DFT results

| formula | space group | system | theory | calculated band-gap energy [eV] | experiment |
|---|---|---|---|---|---|
| ordered Ti0.25Zr0.75S0.25Se1.75 | P3m1 | +0.5% isotropic strain within the (0001) plane | r²SCAN | 0.33 | - |
| β-W-type InNb3 | - | at a pressure of 6 GPa | GGA-PBEsol | 0.00 | InNb3 (Pm-3n) at ambient pressure: band gap 0 eV (a metal, no gap) |